Computed values

## hexagonal Ca₃Ba₂Sb₃ in P6₃/mcm
r2SCAN+rVV10 results
site magnetic moment (max.): 0.05 Bohr magnetons
magnetisation μ_0M: 0.00 T

## monoclinic AlCdAgTe₃ in Cm
HSE results
calculated VBM–CBM gap: 1.33 eV

## Al8Si in I4/mmm, (301) surface
RPBE results
N adsorption energy (RPBE): -0.94 eV

## orthorhombic Al₁₇Zn₂Hf₄Li in Cmmm
r²SCAN results
bulk modulus K: 101 GPa

## ZrSi2N4 in R-3m
r²SCAN results
calculated VBM–CBM gap: 1.64 eV

## (100) monoclinic Ir₃O₇ surface in C2/c
r²SCAN results
H₂O adsorption energy using the regularized-restored SCAN (r²SCAN) functional: -1.73 eV
NH₃ adsorption energy using the regularized-restored SCAN (r²SCAN) functional: -2.42 eV
adsorption energy of H₂O relative to that of NH₃ at the r²SCAN level: 0.69 eV

## rhombohedral ordered MgSe₀.₂S₀.₈ in R3̄m
HSE06+D3 results
calculated VBM–CBM gap: 3.01 eV

## tetragonal Rh₅FeSm₂B₂ in P4/mbm
r²SCAN results
remark: 4f moments left out
site magnetic moment (max.): 3.53 Bohr magnetons
magnetisation μ_0M: 0.36 T
abs(P(E_F)): 27 %
energy change from FM to the most stable non-FM ordering: 43 meV per magnetic atom

## Mg6Ga2As2Se5 in R-3m
r²SCAN results
ε_elec from r2SCAN: 7.88

## CrZr30TiO15N33 in P1
r²SCAN results
remark: the magnetic order is undecided
site magnetic moment (max.): 0.91 Bohr magnetons

## Na15LiRh8F48 in P3
r²SCAN results
remark: the magnetic order is undecided
total magnetic moment per atom: 0.00 Bohr magnetons per atom

## BaLa2Mn2O7 in I4/mmm
r²SCAN results
average volume per atom: 13.3 Å3/atom

## orthorhombic ZrSb₃ in Pmc2₁
r2SCAN+D4 results
total magnetic moment per atom: 0.00 Bohr magnetons per atom

## (111) CrB-type YSi surface
r²SCAN results
remark: on (111), nearest to Si and Y
activation barrier E_a for NH₃(ads) dissociation calculated with the r2SCAN functional: 0.94 eV
transition-state energy E_TS for dissociative adsorption of NH₃ (r²SCAN): -0.06 eV
adsorption energy ΔE_ads of NH₃ dissociated into neighboring fragments, calculated with r2SCAN: -1.09 eV

## LiTa2Se4 in Pmma
r²SCAN results
bulk modulus K: 55 GPa

## (21̄1̄2) trigonal Ta₃Lu₆C₈ surface in P3̄1m
r²SCAN results
surface energy σ: 1.39 J/m²

## scheelite-type ScVO4 in I41/a, (114) surface
r²SCAN results
surface energy σ: 0.93 J/m²

## (111) tetragonal SnGe₄Si surface in P4₂/n
r2SCAN+rVV10 results
surface energy σ: 0.97 J/m²

## (213) tetragonal Ga₂IrMn surface in I4/mmm
r²SCAN results
electron work function: 4.29 eV

## orthorhombic Bi₂Sr₅O₂ in Ima2
r²SCAN results
crystallographic density D_x: 5.40 g/cm³
signed distance to the hull of all other phases (positive above): 60 meV per atom
E_coh per atom: 4.06 eV atom⁻¹

## CdSnSe2 in R-3m
r²SCAN results
crystallographic density D_x: 6.41 g/cm³
signed distance to the hull of all other phases (positive above): 86 meV per atom
E_coh per atom: 2.87 eV atom⁻¹

## monoclinic Ba₂SiTe₄ in P2₁/m
r2SCAN+rVV10 results
average volume per atom: 37.1 Å3/atom

## YGeS in P4/nmm, (001) surface
r2SCAN+rVV10 results
surface energy σ: 0.68 J/m²

## tetragonal CoZn₃Se₄ in I4̄2m
r²SCAN results
total magnetic moment per atom: 0.00 Bohr magnetons per atom

## monoclinic CdHg₅Li₁₂Si₆O₂₄ in Pm
r²SCAN results
total magnetic moment per atom: 0.00 Bohr magnetons per atom

## orthorhombic TaHf in Cmmm
r²SCAN results
crystallographic density D_x: 15.07 g/cm³
signed distance to the hull of all other phases (positive above): 189 meV per atom
E_coh per atom: 6.98 eV atom⁻¹
DOS at E_F: 1.62 per eV per atom

## Co2GaSb in P21
r2SCAN+rVV10 results
formation energy from the elements: 0.07 eV atom⁻¹

## trigonal ZnMgGeSeBrCl₃ in P3m1
r²SCAN results
signed distance to the hull of all other phases (positive above): 44 meV per atom

## rhombohedral Ga₃Ni₄Ge₄ in R3̄m, temperature: 1200
PET-MAD, by classical dynamics at 300 K results
linear thermal expansivity at 300 K by molecular dynamics using a universal machine-learned force field: 17.2 ppm/°C

## (011̄3) trigonal Sn₃MgCa₂Te₆ surface in P3̄m1
r2SCAN+rVV10 results
surface energy σ: 0.43 J/m²

## (321) cubic Ir₃Ge₇ surface in Im3̄m
r²SCAN results
surface energy σ: 1.04 J/m²

## orthorhombic TiZr₁₁Ge₂N₄Te₂ in Pmm2
r²SCAN results
calculated VBM–CBM gap: 0.00 eV